Computed values

| Crystal | System | Functional | Remark | C_Q(¹⁷O) [MHz] |
|---|---|---|---|---|
| amorphous InGaZnO4 of low density (5.53 g/cm³) | O atom (bonded to 1 In, 1 Ga and 1 Zn; 2.48 Å from the defect) at an O vacancy holding one H (charge -1; as H on metal; the missing O was bonded to 1 In, 1 Ga and 2 Zn; nearest metals Ga at 1.9 Å, Zn at 2.0 Å, In at 2.2 Å, Zn at 2.7 Å and Ga at 3.5 Å) | LAK on r2SCAN geometries | such values missed their lab check; a learned potential made the glass; it may ionize in a larger cell; metals trap two of the electrons, and in HSE06 such forms are almost never as stable as charge +1 | -3.81 |